DFT results

formula  space group  functional  remark  result  experiment
Sr$_{4}$Cu$_{2}$Al$_{3}$  C2/m  r2SCAN meta-GGA  -  average volume per atom 28 Å^3/atom  -
Y4MgRh  F-43m  r2SCAN meta-GGA  -  logarithmic derivative of the magnetic moment with respect to volume 10.6; bulk modulus 54.1 GPa  -
CaMg2P2  P-3m1  r2SCAN meta-GGA  -  B$_{0}$ 61 GPa  -
Ta2VW3  P4/mmm  r2SCAN meta-GGA  metallic, and in good metals electrons carry most of the heat  electronic thermal conductivity from the Wiedemann–Franz law at 300 K 82 W/mK; B/G 4.01; longitudinal sound velocity 4.53 km/s; shear wave velocity 1.96 km/s; average elastic wave velocity v$_{m}$ 2.21 km/s; Debye temperature T$_{D}$ 261 K; minimum lattice contribution to the thermal conductivity 0.74 W/mK  -
Fe$_{5}$Rh$_{4}$Ir  P4/mmm  r2SCAN meta-GGA  -  absolute local spin moment on Fe including SOC 3.42 Bohr magnetons; absolute local spin moment on Rh including SOC 1.11 Bohr magnetons; absolute local spin moment on Ir including SOC 0.98 Bohr magnetons; net spin moment with SOC 21.94 μB per formula unit  -
CrP$_{4}$O$_{12}$  C2/c  r2SCAN+U  -  average electron effective mass 15.00 mₑ  -
YTiFe$_{10}$  Pmmm  r2SCAN meta-GGA  -  theoretical VBM–CBM gap 0.0 eV  -
Li$_{2}$MgVO$_{4}$  P2/m  r2SCAN+U  -  separation of the two highest valence bands in the VBM spin channel 1.34 eV  -
Hf$_{2}$TiPd$_{4}$Sb$_{4}$  I-42m  HSE06 hybrid DFT  -  theoretical smallest direct band-gap energy E$_{g}$,dir 1.07 eV; theoretical E$_{g}$^SOC 0.84 eV; theoretical direct gap E$_{g}$,dir with spin-orbit coupling included 1.04 eV  -
Sr$_{3}$Mg$_{4}$In$_{2}$  C2/m  r2SCAN meta-GGA  -  unscreened plasma frequency 3.08 eV; RMS Fermi velocity 4.84 ×10⁵ m/s; bulk resistivity × electron mean free path 27.4 ×10⁻¹⁶ Ω m²; lowest plasma frequency ω$_{p}$ 2.55 eV; ω$_{p}$,max 3.53 eV; ρ × λ (best axis) 22.4 ×10⁻¹⁶ Ω m²  -
RbAgMnCl$_{4}$  P2$_{1}$/m  r2SCAN+U+rVV10  -  b-axis hole effective mass 1.0 mₑ  -
Nb$_{2}$Rh$_{5}$Pt$_{5}$  C2/m  r2SCAN meta-GGA  -  mean Bader atomic volume of niobium 11.5 Å3; mean Bader atomic volume of rhodium 14.5 Å3; mean Bader atomic volume of platinum 16.7 Å3  -
LaTiSbO$_{6}$  Pna2$_{1}$  r2SCAN meta-GGA  -  hole effective mass along [100] 3.6 mₑ; hole mass parallel to the c-axis 5.0 mₑ; b-axis hole effective mass 11 mₑ  -
SrMn(PO$_{4}$)$_{2}$  P-1  r2SCAN+U  -  m*$_{DOS}$ (electrons) 8.5 mₑ; effective density of states in the conduction band at 300 K 6.2e+20 per cm³; energy separation to the next conduction band of the same spin 0.06 eV; separation between E$_{c}$↑ and E$_{c}$↓ 1.42 eV; hole effective mass m$_{h}$* 4.4 mₑ; valence band DOS mass 4.9 mₑ  -
sodium arsenide (Na$_{3}$As)  Fm-3m  r2SCAN meta-GGA  -  shear modulus of elasticity 15.5 GPa; Young's modulus 39.1 GPa; transverse contraction ratio 0.26; crystal density 2.70 g/cc; bulk modulus 27.5 GPa; universal elastic anisotropy (A$_{U}$) 5.1  Na3As (hexagonal, P63/mmc): density = 2.328 g/cm³; Na3As (β): bulk modulus = 35.4 GPa
LaSnSb$_{2}$  P4/nmm  r2SCAN+rVV10  -  hyperbolic bandwidth 0.00 eV; average interband ε₂ between 800 and 2500 nm 35  -